According to GGA-PBEsol, Mg4ZrSiO8 (C2/m) has a conduction-band effective mass of 0.48 mₑ.